crystal	system	functional	remark	result
amorphous Si2N2O with 1.7 NH2, 3.4 OH and 3.4 NH per nm²	inhibitor layer of (dimethylamino)trimethylsilane (bound by SiMe3(NMe2) + H* → SiC3H9* + C2H7N), 1.18 nm² cell	ωB97M-V//r2SCAN+rVV10	r2SCAN+rVV10 missed its lab check on layers' densities and losses; one patch of a glass that a learned potential made; the slab has a lower form	saturated surface coverage, with filling stopped when sites run out or the energy gain per further molecule is more than 0.6 eV below that of the first 2.5 molecules per nm²
clean Ru(0001)	inhibitor layer of hexanethiol (bound by HexSH → C6H13S* + ½ H2), lateral cell area: 1.57 nm²	optB88-vdW//r2SCAN+rVV10	r2SCAN+rVV10 missed its lab check on layers' densities and losses	saturated surface coverage, with filling stopped when sites run out or the energy gain per further molecule is more than 2.0 eV below that of the first 5.7 molecules per nm²
a-HfO$_2$ with a surface OH coverage of 6.7 per nm²	inhibitor layer of (diethylamino)trimethylsilane (bound by SiMe3(NEt2) + H* → SiC3H9* + C4H11N), lateral cell area: 1.19 nm²	rev-vdW-DF2//r2SCAN+rVV10	r2SCAN+rVV10 missed its lab check on layers' densities and losses; one patch of a glass that a learned potential made	saturated surface coverage, with filling stopped when sites run out or the energy gain per further molecule is more than 0.5 eV below that of the first 2.5 molecules per nm²
a-Al$_2$O$_3$ with a surface OH coverage of 7.2 per nm²	inhibitor layer of (dimethylamino)dimethyl(octyl)silane (bound by SiMe2(nOct)(NMe2) + H* → SiC10H23* + C2H7N), lateral cell area: 1.11 nm²	r2SCAN+rVV10	this method missed its lab check on layers' densities and losses; one patch of a glass that a learned potential made; the slab has a lower form	saturated surface coverage, with filling stopped when sites run out or the energy gain per further molecule is more than 0.8 eV below that of the first 2.7 molecules per nm²
TiN (100), bare	inhibitor layer of CF3COOH (bound by CF3COOH → C2O2F3* + ½ H2), lateral cell area: 1.78 nm²	rev-vdW-DF2//r2SCAN+rVV10	r2SCAN+rVV10 missed its lab check on layers' densities and losses	saturated surface coverage, with filling stopped when sites run out or the energy gain per further molecule is more than 2.0 eV below that of the first 5.6 molecules per nm²
a-SiO$_2$ with a surface OH coverage of 4.1 per nm²	inhibitor layer of 1,3-dimethylimidazol-2-ylidene (bound by IMe + H* → C5H9N2*), lateral cell area: 1.45 nm²	HSE06-D3(BJ)//r2SCAN+rVV10	r2SCAN+rVV10 missed its lab check on layers' densities and losses; one more molecule would fit; one patch of a glass that a learned potential made; the slab has a lower form	saturated surface coverage, with filling stopped when sites run out or the energy gain per further molecule is more than 0.6 eV below that of the first 0.7 molecules per nm²
clean Mo(110)	inhibitor layer of 2,2,6,6-tetramethyl-3,5-heptanedione (enol) (bound by Hthd → C11H19O2* + ½ H2), lateral cell area: 1.54 nm²	RPBE//r2SCAN+rVV10	r2SCAN+rVV10 missed its lab check on layers' densities and losses	saturated surface coverage, with filling stopped when sites run out or the energy gain per further molecule is more than 2.0 eV below that of the first 1.3 molecules per nm²
Si(100)(2×1) saturated with one OH/H pair per dimer (all OH on one side of the row)	inhibitor layer of butanethiol (bound by BuSH + OH* → C4H9S* + H2O), lateral cell area: 1.18 nm²	optB88-vdW//r2SCAN+rVV10	r2SCAN+rVV10 missed its lab check on layers' densities and losses; this layer may not form	saturated surface coverage, with filling stopped when sites run out or the energy gain per further molecule is more than 0.5 eV below that of the first 3.4 molecules per nm²
clean Cu(111)	inhibitor layer of bis(dimethylamino)dimethylsilane (bound by SiMe2(NMe2)2 → SiC6H17N2* + ½ H2), lateral cell area: 1.48 nm²	optB88-vdW//r2SCAN+rVV10	r2SCAN+rVV10 missed its lab check on layers' densities and losses; the full layer is unfavourable at 200 °C and 100 Pa; this layer may not form	saturated surface coverage, with filling stopped when sites run out or the energy gain per further molecule is more than 0.5 eV below that of the first 2.7 molecules per nm²
amorphous Si$_3$N$_4$ film surface with NH$_2$ and NH site densities of 4.3 and 4.3 nm⁻², respectively	inhibitor layer of butanoic acid (bound by nPrCOOH + NH2* → C4H7O2* + NH3), lateral cell area: 1.16 nm²	HSE06-D3(BJ)//r2SCAN+rVV10	r2SCAN+rVV10 missed its lab check on layers' densities and losses; one patch of a glass that a learned potential made; the slab has a lower form	saturated surface coverage, with filling stopped when sites run out or the energy gain per further molecule is more than 0.6 eV below that of the first 4.3 molecules per nm²
hydroxylated ($\bar{1}$11) surface of monoclinic ZrO$_2$, with 4.5 bridging OH groups per nm²	inhibitor layer of 3-hexyne (bound by hexyne + H* → C6H11*), lateral cell area: 1.33 nm²	HSE06-D3(BJ)//r2SCAN+rVV10	r2SCAN+rVV10 missed its lab check on layers' densities and losses; sensitive to the site; this layer may not form	saturated surface coverage, with filling stopped when sites run out or the energy gain per further molecule is more than 0.5 eV below that of the first 3.0 molecules per nm²
clean W(110)	inhibitor layer of methanethiol (bound by MeSH → CH3S* + ½ H2), lateral cell area: 1.48 nm²	rev-vdW-DF2//r2SCAN+rVV10	r2SCAN+rVV10 missed its lab check on layers' densities and losses; its electronic state is in doubt	saturated surface coverage, with filling stopped when sites run out or the energy gain per further molecule is more than 2.0 eV below that of the first 8.1 molecules per nm²